Computed values

| crystal | case | functional | remark | result |
|---|---|---|---|---|
| CH3C(CH)OH* → CH3C(C)OH* + H* on Ru(0001) | - | r2SCAN+rVV10//rev-vdW-DF2 | not checked against measurements | reaction energy at infinite separation of the adsorbed species -0.44 eV |
| Mo(110) (clean surface) | reaction SiMe3(NEt2) → C7H18NSi* + H* (by C-H scission; SiMe3(NEt2) = (diethylamino)trimethylsilane), 1.12 nm² cell | r2SCAN+rVV10 | not checked against measurements | E(adsorbed products) − E(separated reactants) -1.85 eV |